Within DD-RSH-CAM, Sn on Se's site in 2H-MoSe2 [P63/mmc] (remark: this charge state isn't settled) is found to have a nearest-neighbor Sn-Mo distance (charge state +1) of 2.94 angstrom and a Sn dopant offset from the lattice site at q = +1 of 0.62 angstrom.